Calculated properties

[PBEsol on r²SCAN+rVV10 geometries] short-circuited TiN(111)/Hf₀.₅Zr₀.₅O₂(001)/TiN(111) capacitor with a polar Pca2_1 film and Ti-terminated electrodes, 8 cation planes thick, ordered alloy, rock-salt TiN strained to fit the film, single domain, polarization counted from cubic fluorite, with Sn in place of all the outermost cations at its top interface, polarized toward the top interface (remark: not checked against measurements; an interface reacted; the reference film became distorted at an interface): change in conduction band offset at the top electrode relative to the stoichiometric interface = 1.29 eV